## α-quartz SiO2 (P3221), interstitial C, charge 0, atom: C with 1 O at 1.24 Å and 2 Si at 1.87 Å, part of the defect
DFT-r2SCAN results
Bader charge of C (ground state): -0.33 e

## clean Co(0001) surface, C atom (in C2H5S; bonded to 2 H, C and S) of reacted EtSH (split into C2H5S (on Co) and H (on Co)), coverage 1.19 per nm²
r2SCAN on r2SCAN+rVV10 geometries results
remark: other products may be lower
Bader charge of C (ground state): -0.04 e
Bader charge of C (with the core hole, counting its charge): -1.04 e
adsorbate's gain of Bader electrons with the core hole (which overstates the charge transfer): 0.70

## clean Cu(111) surface, C atom (in C5MoO5; bonded to O and Mo; one of 3 alike) of the adsorbed product of the step Mo(CO)6 → Mo(CO)5* + CO*, coverage 1.14 per nm²
r2SCAN on r2SCAN+rVV10 geometries results
remark: the product may have lower forms
Bader charge of C (ground state): 0.84 e
Bader charge of C (with the core hole, counting its charge): 0.21 e
adsorbate's gain of Bader electrons with the core hole (which overstates the charge transfer): 0.89

## Mo(110), with half a layer of O in threefold hollows (2×1), C atom (in C5H7O2; bonded to 3 H and C; one of 2 alike) of reacted acetylacetone (enol) (split into C5H7O2 (on Mo) and H (on Mo)), coverage 0.89 per nm²
r2SCAN on r2SCAN+rVV10 geometries results
remark: other products may be lower
Bader charge of C (ground state): -0.03 e
Bader charge of C (with the core hole, counting its charge): -1.14 e
adsorbate's gain of Bader electrons with the core hole (which overstates the charge transfer): 0.69

## clean C54-TiSi$_{2}$(001) slab, C atom (bonded to H, 2 C and Ru; one of 4 alike) of intact adsorbed RuCp2, coverage 0.64 per nm²
r2SCAN on r2SCAN+rVV10 geometries results
remark: the thin slab distorts; the surface is metastable, as it has a lower form; partly dissociated, with a bond stretched by over 18%
Bader charge of C (ground state): -0.09 e
Bader charge of C (with the core hole, counting its charge): -1.25 e
adsorbate's gain of Bader electrons with the core hole (which overstates the charge transfer): 0.82
range of the initial-state C 1s shifts over the like atoms (highest less lowest): 0.21 eV

## β-Si$_{3}$N$_{4}$(0001) slab terminated by 6.0 NH$_{2}$ and 6.0 NH per square nanometer of surface, C atom (in C2H10HfN3; bonded to 3 H and N; one of 2 alike) of the adsorbed product of the step N-Hf(NH2)(NMe2)2* + NH3 → N-Hf(NH2)2(NMe2)* + HNMe2 (earlier: Hf(NMe2)4 binds at N-H and loses NMe2 as HNMe2, then NH3 replaces the grafted group's NMe2 with NH2, releasing HNMe2), coverage 0.67 per nm²
r2SCAN on r2SCAN+rVV10 geometries results
remark: the product may have lower forms
Bader charge of C (ground state): 0.39 e
Bader charge of C (with the core hole, counting its charge): -0.75 e
adsorbate's gain of Bader electrons with the core hole (which overstates the charge transfer): 0.11
range of the initial-state C 1s shifts over the like atoms (highest less lowest): 0.12 eV

## Ru(0001), with a quarter layer of O in hcp hollows (2×2), C atom (bonded to 3 H and C) of intact adsorbed RuCpEt(CO)2, coverage 0.99 per nm²
r2SCAN on r2SCAN+rVV10 geometries results
remark: at best metastable, as a reacted form is lower
Bader charge of C (ground state): 0.02 e

## gaseous 2,2,6,6-tetramethyl-3,5-heptanedione (enol) (Hthd), C atom (bonded to O and 2 C; C-O 1.25 Å, C-C 1.43 to 1.53 Å), isolated molecule
r2SCAN on r2SCAN+rVV10 geometries results
Bader charge of C (ground state): 0.80 e
Bader charge of C (with the core hole, counting its charge): -0.27 e

## hydroxylated monoclinic HfO$_{2}$($\bar{1}$11) surface (2.3 terminal OH/nm², 2.3 bridging OH/nm²), C atom (in C5H6HfO; bonded to H, 2 C and Hf; one of 5 alike) of the adsorbed product of the step (O)2Hf(C5H5)(NMe2)* + H2O → (O)2Hf(C5H5)(OH)* + HNMe2 (earlier: HfCp(NMe2)3 binds at O-H and loses NMe2 as HNMe2, then the grafted group loses NMe2 as HNMe2 to another O-H), coverage 0.76 per nm²
r2SCAN on r2SCAN+rVV10 geometries results
remark: the product may have lower forms
Bader charge of C (ground state): -0.17 e
Bader charge of C (with the core hole, counting its charge): -1.26 e
adsorbate's gain of Bader electrons with the core hole (which overstates the charge transfer): 0.20
range of the initial-state C 1s shifts over the like atoms (highest less lowest): 0.05 eV

## clean RuAl(110), C atom (in C6H18N3Si; bonded to 3 H and N; one of 6 alike) of reacted SiH(NMe2)3 (split into C6H18N3Si (on Ru) and H (on Ru)), coverage 1.00 per nm²
r2SCAN on r2SCAN+rVV10 geometries results
remark: other products may be lower; the hole is probably overscreened in this small cell; a charge-transfer final state, so the main line may lie higher
Bader charge of C (with the core hole, counting its charge): -0.74 e
adsorbate's gain of Bader electrons with the core hole (which overstates the charge transfer): 0.63

## orthorhombic dinickel silicide (Ni$_{2}$Si) (#62), C$_{\mathrm{i}}$, most stable site, C next to 2 Si and 4 Ni
DFT-r2SCAN results
Bader charge of C: -1.90 e
Bader volume of C: 9.8 Å³

## gaseous (hexafluoroacetylacetonato)(vinyltrimethylsilane)copper (Cu(hfac)(vtms)), C atom (bonded to 2 H, C and Cu), isolated molecule
r2SCAN on r2SCAN+rVV10 geometries results
Bader charge of C (ground state): -0.10 e
Bader charge of C (with the core hole, counting its charge): -1.20 e

## clean AlN(10$\bar{1}$0), C atom (in C2H6N; bonded to 3 H and N; C-N 1.47 Å) of the adsorbed product of the step Hf(NMe2)4 → Hf(NMe2)3* + NMe2*, coverage 1.08 per nm²
r2SCAN on r2SCAN+rVV10 geometries results
remark: the product may have lower forms
Bader charge of C (ground state): 0.34 e
Bader charge of C (with the core hole, counting its charge): -0.79 e
adsorbate's gain of Bader electrons with the core hole (which overstates the charge transfer): 0.17

## amorphous Si2N2O with 1.7 NH2, 3.4 OH and 3.4 NH per nm², C atom (in C5HF6O2, which has no bond to the surface; bonded to O and 2 C; one of 2 alike) of reacted hexafluoroacetylacetone (enol) (split into C5HF6O2 (with no bond to the surface) and H (on N)), coverage 0.85 per nm²
r2SCAN on r2SCAN+rVV10 geometries results
remark: one small patch, and a learned potential made the glass; the surface is metastable, as it has a lower form; other products may be lower
Bader charge of C (ground state): 0.86 e
Bader charge of C (with the core hole, counting its charge): -0.28 e
adsorbate's gain of Bader electrons with the core hole (which overstates the charge transfer): 0.09

## Si(100)-(2×1), with one OH and one H on each dimer, and every OH on the same side of the row, C atom (bonded to 3 H and Al; one of 3 alike) of intact adsorbed AlMe3, coverage 0.85 per nm²
r2SCAN on r2SCAN+rVV10 geometries results
remark: at best metastable, as a reacted form is lower
Bader charge of C (ground state): -0.72 e
Bader charge of C (with the core hole, counting its charge): -1.36 e
adsorbate's gain of Bader electrons with the core hole (which overstates the charge transfer): 0.08
range of the initial-state C 1s shifts over the like atoms (highest less lowest): 0.31 eV

## hydroxylated ($\bar{1}$11) surface of monoclinic ZrO$_{2}$ with 4.5 bridging OH groups per nm², C atom (bonded to 3 H and C; one of 2 alike) of intact adsorbed acetylacetone (enol), coverage 0.75 per nm²
r2SCAN on r2SCAN+rVV10 geometries results
remark: at best metastable, as a reacted form is lower; a bond of the surface opens
Bader charge of C (ground state): 0.01 e
Bader charge of C (with the core hole, counting its charge): -1.08 e
adsorbate's gain of Bader electrons with the core hole (which overstates the charge transfer): 0.17
range of the initial-state C 1s shifts over the like atoms (highest less lowest): 0.29 eV